SiH$_{2}$I$_{2}$* → SiHI$_{2}$* + H* on I-precovered Co/Si-terminated CoSi(100) (5.1 I/nm²) (cell cross-section 1.17 nm^2) was studied in rev-vdW-DF2 (remark: this method missed its lab check on clean surfaces' barriers; the layer rearranges into a higher form than its reference, and a lower one may exist; the search may have missed a lower arrangement of the layer; it binds differently on the clean surface; the clean surface's value is doubtful), where its change in transition-state energy from the clean surface, with both energies relative to the gas equals 1.84 eV.
CH$_{3}$CH$_{2}$OH(a) → CH$_{3}$CH$_{2}$O(a) + H(a) on Rh(111) precovered with 1.3 hexafluoroacetylacetonato ligands/nm² (1.57 nm² cell, hfac: hexafluoroacetylacetonate) was studied in r2SCAN+rVV10//rev-vdW-DF2 (remark: the same calculation in rev-vdW-DF2 missed its lab check on clean surfaces' barriers; the slab's lower magnetic state isn't used; the clean surface's cell may differ in width), where its change in transition-state energy from the clean surface, with both energies relative to the gas equals -0.15 eV.
Within r2SCAN+rVV10//rev-vdW-DF2, H abstraction from CH$_{3}$CH$_{2}$OH* forming CH$_{3}$CHOH* and H* on Mo(110) functionalized with 2.3 acac per nm² (1.75 nm² cell, acac: acetylacetonate) (remark: the same calculation in rev-vdW-DF2 missed its lab check on clean surfaces' barriers; the layer has a lower arrangement that the search missed; the clean surface's cell may differ in width) is found to have a change in transition-state energy from the clean surface, with both energies relative to the gas of 0.30 eV.
Within optB88-vdW//rev-vdW-DF2, the reaction Ni(iPr-amd)2* → Ni(CH3CH(CH3)NC(CH2)NCH(CH3)CH3)(iPr-amd)* + H* on Ni/Si-terminated NiSi(111) precovered with 3.9 Cl per nm² (1.54 nm² cell, iPr-amd: N,N'-diisopropylacetamidinate) (remark: the same calculation in rev-vdW-DF2 missed its lab check on clean surfaces' barriers; the saddle has no imaginary mode on a rigid slab; the surface itself rearranges; the layer rearranges into a higher form than its reference, and a lower one may exist; the search may have missed a lower arrangement of the layer; the clean surface was searched harder than the layer; it binds differently on the clean surface) is found to have a change in transition-state energy from the clean surface, with both energies relative to the gas of 1.46 eV.
the reaction CH3CH2I* → CH2CH2I* + H* on Ru(0001) precovered with 0.6 cymene per nm² (1.59 nm² cell, cymene: p-cymene) was studied in r2SCAN+rVV10//rev-vdW-DF2 (remark: the same calculation in rev-vdW-DF2 missed its lab check on clean surfaces' barriers; the saddle is mainly another motion than the bond's breaking; a reactant or product has no intact minimum; the clean surface's cell may differ in width; the clean surface's value is doubtful; further bonds break past the saddle), where its change in transition-state energy from the clean surface, with both energies relative to the gas equals 0.21 eV.